Simulation summary

When MoF6 adsorbed on a full inhibitor layer of pyridine (bound by pyridine → C5H4N* + ½ H2; 4.7 per nm²), less one molecule per cell, on bare W(110) slab (surface cell area 1.48 nm², p = 10 Pa) is calculated with transition-state theory on rev-vdW-DF2//r2SCAN+rVV10 (remark: not checked against measurements; it binds more strongly between the inhibitors; the adsorbed precursor is ionized, so this holds only at about one per cell; with estimated vibrations), the common logarithm of the fraction of sites occupied by the intact molecule at equilibrium at 400 °C, disregarding reactions is 0.0. We ran transition-state theory on rev-vdW-DF2//r2SCAN+rVV10 on bis(ethylcyclopentadienyl)ruthenium adsorbed on a full inhibitor layer of hexafluoroacetylacetone (enol) (bound by Hhfac + NH2* → C5HO2F6* + NH3; 1.7 per nm²) on amorphous Si3N4 with 4.3 NH2 and 4.3 NH per 100 Å² of surface (surface cell area 1.16 nm², p = 10 Pa) (remark: not checked against measurements; one patch of a glass that a learned potential made; the slab has a lower form; with estimated vibrations) and found that its common logarithm of the fraction of sites occupied by the intact molecule at equilibrium at 250 °C, disregarding reactions is -9.7. When aniline adsorbed on bare amorphous HfO2 (1.19 nm² cell, gas at 10 Pa) is calculated with transition-state theory on ωB97M-V//r2SCAN+rVV10 (remark: not checked against measurements; one patch of a glass that a learned potential made), the common logarithm of the fraction of sites occupied by the intact molecule at equilibrium at 250 °C, disregarding reactions is 0.0. When MoO2Cl2 adsorbed on bare Ru(0001) slab (surface cell area 1.01 nm², p = 10 Pa) is calculated with transition-state theory on rev-vdW-DF2//r2SCAN+rVV10 (remark: this method missed its lab check on desorption; the adsorbed molecule has a nearly broken bond), the common logarithm of the fraction of sites occupied by the intact molecule at equilibrium at 250 °C, disregarding reactions is 0.0.